We ran DFT-r2SCAN on Sc4Be3Ge4 (P-6m2) and found that its enthalpy of formation is -0.63 eV/atom.

We ran DFT-r2SCAN on orthorhombic NaAgI2 (Cmmm) and found that its density ρ is 5.09 g/cm3, its energy relative to the most stable decomposition products is 34 meV per atom and its crystal binding energy relative to isolated atoms is 2.48 eV/atom.

When rhombohedral La2MgNiO6 (R-3) is calculated with DFT-r2SCAN, the volume is 11.4 A^3/atom.

We ran DFT-r2SCAN on hexagonal TiCrAs (P-62m) and found that its volume is 14.9 A^3/atom.

When monoclinic Ag3Bi3Sn2Se8 (C2/m) is calculated with r2SCAN+rVV10, the enthalpy of formation is -0.34 eV/atom.

When Cs(PF6)He2 (Fm-3m) is calculated with r2SCAN0, the computed lowest direct bandgap is 11.53 eV, the density ρ is 2.44 g/cm3 and the energy relative to the most stable decomposition products is 26 meV per atom.

We ran r2SCAN+rVV10 on hexagonal cesium vanadium trichloride (P6_3/mmc) and found that its current spin polarization along the optimal direction is 0.0 %, its maximum altermagnetic spin splitting is 0.00 eV, its avg. altermagnetic splitting ΔE_avg is 0.000 eV and its altermagnetic (AM) stabilisation energy ΔE = min(E_non-AM) − min(EAM) is -0.4 meV per magnetic atom.

When cubic Tl4BrCl3 (Im-3m) is calculated with r2SCAN+rVV10, the net magnetic moment μ is 0.00 Bohr magnetons per atom.